| formula | space group | case | method | a [angstrom] | cell length b [angstrom] | lattice parameter c [angstrom] | average nearest-neighbor distance at the 2-coordinate dopant site [angstrom] | per-atom volume change ΔV/V0 [%] |
|---|---|---|---|---|---|---|---|---|
| SrH4O2I2 | C2/m | Se-for-I substitution, 1 out of 6 | hybrid DFT (HSE06) | 10.98 | 9.616 | 4.837 | 2.626 | -1.560 |